Calculated properties

With DFT-LDA, we obtain for Ti3GaC2 MAX phase a DOS within ~0.4 eV of EF of 0.308 states/eV per atom.